DFT results

## In2Rh2O7 (Fd-3m)
DFT (r2SCAN) results
logarithmic volume derivative of the magnetic moment: 0.06
inverse volume compressibility: 215 GPa

## Y-Cu-Zn compound Y3CuZn (Cmcm, No. 63)
DFT (r2SCAN) results
logarithmic volume derivative of the magnetic moment: -0.40
inverse volume compressibility: 59.3 GPa